DFT results

Task: estimate the HSE06-D3(BJ)//r2SCAN+rVV10 result for the reaction MoCl5 → MoCl4* + Cl* at a full inhibitor layer of (dimethylamino)trimethylsilane (bound by SiMe3(NMe2) + H* → SiC3H9* + C2H7N; 3.9 per nm²), less one molecule per cell, on a-Ta₂O₅ (4.7 OH/nm²) (1.27 nm² of surface per supercell) (remark: not checked against measurements; a higher saddle may lie on the way; an unconfirmed saddle; one patch of a glass that a learned potential made; the slab has a lower form).
Answer: transition-state energy relative to the separated reactants -0.06 eV and ETS − EIS, with the adsorbed state as initial state (IS) 0.62 eV

Task: estimate the ωB97M-V//ωB97X-D3(BJ) result for gaseous MoCl2(OH)⁻ (anion of: dichloro(hydroxo)molybdenum).
Answer: spin degeneracy of the electronic ground state 5